With HSE06+D3, we obtain for α-oxygen (O) a magnetic moment per atom of 1.00 μB per atom.

With HSE06, we obtain for 6H-ZnS ([11-20] axis strained uniaxially by -3%) an average nearest-neighbor distance of 2.334 Å, a shortest center-to-vertex distance in the S coordination polyhedron of 2.333 Å and a first-shell S bond distance (max.) of 2.349 Å.

With AM05, we obtain for RbMgLiTe₂ [I-4m2, tetragonal] a GH of 9.09 GPa, a Hill-averaged Young's modulus of 23.15 GPa, an elastic constant C11 of 42.18 GPa, an elastic constant C12 of 5.31 GPa and an elastic constant C13 of 8.20 GPa.

With HSE06, we obtain for CsCrSO₆ [P312, trigonal] (same cell size and shape as CsMoSO₆) a magnetic moment per atom of 0.11 μB per atom.

With HSE06, we obtain for Pb₄SnSe₂Te₃ [R3m, rhombohedral] a computed energy gap of 0.72 eV.

With PBEsol, we obtain for BaAg₂GeSSe₃ [Cm, monoclinic] a mean density of states in a window of roughly ±0.2 eV centred on EF of 0.010 states/eV per atom.

With GAM, we obtain for NbNi₇ [P-6m2, hexagonal] a mean density of states in a window of roughly ±0.2 eV centred on EF of 1.414 states/eV per atom.

Calculations on Na2N2F [C2/m] with AM05 yield an average volume per atom of 13.0 Å^3/atom.

With HSE06, we obtain for CdI3 [C2] (+2.4% biaxial strain in the (100) plane) a photon energy at which the absorption coefficient reaches 10 μm⁻¹ of 3.131 eV, a power reflection coefficient at 589 nm of 15.12 %, a refractive index at a wavelength of 589 nm of 2.272, an absorption index k at 589 nm of 0.000, a refractive index at a wavelength of 193 nm of 1.868 and an absorption index k at 193 nm of 0.563.

With HSE06+D3, we obtain for SiH₄ [I-43m, cubic] (biaxial ε∥ = -0.8%, (111) plane) a computed minimum direct band gap of 8.318 eV.

Calculations on PbAgAsS4 [I-4] with HSE06 yield a computed energy gap of 2.41 eV.

With MGGAC, we obtain for Sc₃CoPt₂ [P4/mmm, tetragonal] a mean density of states in a window of roughly ±0.2 eV centred on EF of 0.400 states/eV per atom, a near-EF spin polarization of 28.88 % and a largest atomic spin magnetic moment of 1.460 μ_B.